First-principles data

Crystal	Space group	Case	Functional	Surface formation energy [J/m^2]	lab value
Au	Fm-3m	(110) surface	r2SCAN meta-GGA	1.00	Au (Fm-3m): mean surface energy = 1.41 J/m² (at melting point, in vacuum, zero creep)
tetragonal Ta₃Sr₂Li₂O₁₀	I4/mmm	(001) surface plane	r2SCAN meta-GGA	0.87	-
rhombohedral Ti₄CH₃	R3̄m	(0001) surface plane, a different cut	r2SCAN+rVV10	1.84	-
tetragonal Al₄Ba	I4/mmm	(112) surface plane	r2SCAN+rVV10	0.91	-
orthorhombic PtRe	Pmma	(100) surface plane	DFT (PBE)	2.18	-
tetragonal Al₂Ru₂TbB	P4/mmm	(001) surface plane	r2SCAN meta-GGA	1.58	-
cubic PtAcSb	F4̄3m	(100) surface plane, a different cut	r2SCAN meta-GGA	0.74	-
cubic ThS	Fm3̄m	(100) surface plane	DFT (PBE)	0.87	-
cubic Laves phase Os₂Th	-	(111) surface plane, a different cut	DFT (PBE)	2.00	-
orthorhombic Sc₈LiK₇Cl₁₆F₁₆	Fmm2	(001) surface plane	r2SCAN meta-GGA	0.29	-
orthorhombic RuTaH	Pmma	(001) surface plane, a different cut	r2SCAN+rVV10	1.86	-
rhombohedral AlYF₆	R3̄	(101̄0) surface plane	r2SCAN+rVV10	1.04	-
orthorhombic OsRu₂CeB₂	Cmmm	(100) surface plane	r2SCAN+rVV10	2.71	-
zinc-blende CdTe	F-43m	(210) surface	DFT (PBE)	0.36	-
NbRe	Pm-3m	(211) surface	DFT (PBE)	3.08	-
trigonal Bi₂Pd₃Cs	P3̄m1	(0001) surface plane, a different cut	r2SCAN+rVV10	0.51	-
tetragonal AuBa	I4₁/amd	(001) surface plane	DFT (PBE)	0.32	-
tetragonal ordered PtCd₀.₅Zn₀.₅	P4/mmm	(001) surface plane	DFT (PBE)	1.26	-
hexagonal Rh₃YB₂	P6/mmm	(101̄1) surface plane	r2SCAN+rVV10	2.20	-
cubic W₂Sc	Fd3̄m	(111) surface plane, a different cut	r2SCAN meta-GGA	2.62	-
tetragonal Pd₂SrAs₂	I4/mmm	(102) surface plane	r2SCAN meta-GGA	0.75	-
hexagonal TlPt₂Sb	P6̄m2	(112̄0) surface plane	r2SCAN+rVV10	1.12	-
marcasite-type RuP₂	-	(110) surface plane	r2SCAN+rVV10	2.27	-
orthorhombic NiYC₂	Amm2	(111) surface plane, non-spin-polarized	r2SCAN meta-GGA	1.50	-